First-principles data

r2SCAN-D4/SMD//B3LYP-D4 predicts that Si–N bond scission in Si(NH2)3-NHSi(CH3)3, a molecular model of SiCN, via acidic hydrolysis with H3O⁺ in water (plus 3 explicit H2O, etchant conc. 1 M, proceeding associatively) (remark: this method missed its lab check) has a Gibbs free energy of the reactant complex relative to the separated reactants at 25 °C of -31.8 kJ/mol, a first transition-state free energy referenced to the reactants at infinite separation (silicon–oxygen bond formation, 25 °C) of -15.0 kJ/mol, a Gibbs free energy of the first intermediate (adduct) relative to the separated reactants at 25 °C of -21.7 kJ/mol, a free energy of the hydrogen-transfer transition state TS2 with respect to the isolated reactants at 25 °C of -13.3 kJ/mol, a Gibbs free energy of the second intermediate (adduct) relative to the separated reactants at 25 °C of -16.5 kJ/mol and a Gibbs free energy of TS3 (2 H transfers) relative to the separated reactants at 25 °C of -20.8 kJ/mol.
LC-ωPBE-D3(BJ)/SMD//B3LYP-D4 predicts that the aqueous cleavage of the Sn-O bond of Sn(OH)3-OGa(OH)2(H2O) (a cluster model of an oxide of In, Ga, Zn or Sn, such as IGZO or ITO) by HCl (3 further explicit waters, etchant at 1 mol/L, its parts already together, a path on which the metal first binds the new group) (remark: this method missed its lab check; includes the metal's uptake of water; the metal may hold too few waters; forms with a further bridge, which can be much lower, were left out) has a Gibbs free energy of the reactant complex relative to the separated reactants at 25 °C of -83.4 kJ/mol, a first transition-state free energy referenced to the reactants at infinite separation (tin–chlorine bond formation, 25 °C) of -42.8 kJ/mol, a free energy of intermediate 1 (bond not yet cleaved, new ligand other than water bound to the metal) at 25 °C with respect to the separated reactants of -71.5 kJ/mol, a TS2 free energy vs. free reactants (2 H transfers, 25 °C) of -65.7 kJ/mol, a G_rel of intermediate 2 after coordination of a new non-water ligand to the metal and before bond cleavage (25 °C, reference: separated reactants) of -102.8 kJ/mol and a Gibbs free energy of TS3 (Sn-O bond cleavage) relative to the separated reactants at 25 °C of -54.0 kJ/mol.
r2SCAN-D4/SMD//B3LYP-D4 gives the aqueous cleavage of the Si-O bond of Si(OH)3-OAs(OH)2 (a cluster model of arsenic-doped oxide) by acid hydrolysis with H3O⁺ (plus 3 explicit H2O, etchant conc. 1 M, proceeding associatively) (remark: this method missed its lab check; probably too high, as the hydronium must stay beside the bond) a Gibbs free energy of the reactant complex relative to the separated reactants at 25 °C of 18.8 kJ/mol, a Gibbs free energy of the first transition state (Si-O bond formation and H transfer) relative to the separated reactants at 25 °C of 72.4 kJ/mol, a ΔG(separated reactants → intermediate adduct) at 25 °C of 72.2 kJ/mol, a Gibbs free energy of TS2 (Si–O bond cleavage with H transfer) relative to the separated reactants at 25 °C of 69.8 kJ/mol and a ΔG(separated reactants → product complex) at 25 °C of 20.5 kJ/mol.
r2SCAN-D4/SMD//B3LYP-D4 gives the reaction of the OH⁻ ion with Si(GeH3)(SiH3)(OH)-H (a cluster model of SiGe) in water that breaks the Si-H bond (plus 3 explicit H2O, etchant conc. 1 M, proceeding associatively) (remark: this method missed its lab check) a Gibbs free energy of the reactant complex relative to the separated reactants at 25 °C of -18.5 kJ/mol, a Gibbs free energy of the first transition state (Si-O bond formation and H transfer) relative to the separated reactants at 25 °C of 31.8 kJ/mol, a ΔG(separated reactants → intermediate adduct) at 25 °C of 1.2 kJ/mol, a G(TS2) − G(separated reactants) for Si–H cleavage with 2 H transfers at 25 °C of 27.4 kJ/mol and a ΔG(separated reactants → product complex) at 25 °C of -91.8 kJ/mol.
ωB97M-V/C-PCM//B3LYP-D4 gives the aqueous cleavage of the B-O bond of B(OH)2-OSi(OH)3 (a cluster model of borosilicate glass) by H2PO4⁻ (3 further explicit waters, etchant at 1 mol/L, associative path) (remark: this method missed its lab check) a Gibbs free energy of the reactant complex relative to the separated reactants at 25 °C of -11.7 kJ/mol, a first transition-state free energy referenced to the reactants at infinite separation (boron–oxygen bond formation, 25 °C) of 12.9 kJ/mol, a Gibbs free energy of the first intermediate (adduct) relative to the separated reactants at 25 °C of 4.2 kJ/mol, a Gibbs free energy of the second intermediate (adduct) relative to the separated reactants at 25 °C of 29.1 kJ/mol and a ΔG(separated reactants → product complex) at 25 °C of 0.9 kJ/mol.
PBE0-D3(BJ)/SMD//B3LYP-D4 gives the aqueous cleavage of the Si-Si bond of Si(SiH3)2(OH)-SiH3 (a cluster model of silicon) by HF2⁻ with NH4⁺ (3 further explicit waters, etchant at 1 mol/L, its parts already together, associative path) (remark: this method missed its lab check) a Gibbs free energy of the reactant complex relative to the separated reactants at 25 °C of 20.7 kJ/mol, a first transition-state free energy referenced to the reactants at infinite separation (silicon–fluorine bond formation, 25 °C) of 65.6 kJ/mol, a ΔG(separated reactants → intermediate adduct) at 25 °C of 42.8 kJ/mol, a G_TS2 − ΣG(isolated reactants) at 25 °C (cleavage of the Si–Si bond and transfer of H) of 91.2 kJ/mol and a ΔG(separated reactants → product complex) at 25 °C of -52.3 kJ/mol.
PBE0-D3(BJ)/SMD//B3LYP-D4 gives the aqueous-phase hydrolysis of the Al-N linkage by water in the Al(OH)2(H2O)-NHAl(OH)2(H2O) cluster representing AlN (pure-water hydrolysis, 3 explicit water molecules added) (remark: this method missed its lab check; includes the metal's uptake of water; the metal may hold too few waters; forms with a further bridge, which can be much lower, were left out) a Gibbs free energy of the reactant complex relative to the separated reactants at 25 °C of -11.1 kJ/mol, a G(TS) − ΣG(isolated reactants) for Al–N bond cleavage at 25 °C of 46.2 kJ/mol and a ΔG(separated reactants → product complex) at 25 °C of -54.9 kJ/mol.
LC-ωPBE-D3(BJ)/SMD//B3LYP-D4 gives aqueous-phase scission of the germanium–silicon bond in GeH2(OH)-SiH3 (a molecular model for SiGe) by the OH⁻ ion (plus 3 explicit H2O, etchant conc. 1 M, proceeding associatively) (remark: this method missed its lab check) a Gibbs free energy of the reactant complex relative to the separated reactants at 25 °C of 18.9 kJ/mol, a Gibbs free energy of the first transition state (Ge-O bond formation and H transfer) relative to the separated reactants at 25 °C of 43.9 kJ/mol, a Gibbs free energy of the first intermediate (adduct) relative to the separated reactants at 25 °C of 39.4 kJ/mol, a G_rel(TS2) at 25 °C (Ge–Si bond rupture, isolated reactants = 0) of 105.4 kJ/mol, a Gibbs free energy of the second intermediate (bond cleaved, new group on the central atom) relative to the separated reactants at 25 °C of 89.3 kJ/mol and a free energy of the third activated complex (H transfer) relative to the sum of the individual reactant free energies at 25 °C of 97.1 kJ/mol.